Simulation summary

compound  symmetry  theory  mixing energy relative to BSb and BP in the F-43m structure [meV/atom]
B2SbP  P-4m2, no. 115  PET-OMAD-S+D3(BJ) (machine-learned potential)  110.5
B4Sb3P  P-43m, no. 215  DFT (LDA)  85.47
B4SbP3  P-43m  DFT (LDA)  110.9